Calculated properties

Formula	Space group	System	Theory	Remark	Result
CuAlGeTe4	I-4	holes	HSE06 with spin–orbit coupling	-	highest power factor over relaxation time (300 K) 6.2 ×10¹⁰ W/(m K² s); highest power factor over relaxation time (600 K) 22 ×10¹⁰ W/(m K² s); highest power factor over relaxation time (900 K) 41 ×10¹⁰ W/(m K² s)
MgMn3CrO8	Cm	-	r²SCAN+U and HSE06	signs depend on the cell's orientation	piezoelectric stress coefficient (e31) -0.28 C/m²; piezoelectric stress coefficient (e32) -0.25 C/m²; piezoelectric stress coefficient (e33) 0.02 C/m²; piezoelectric stress coefficient (e35) -0.02 C/m²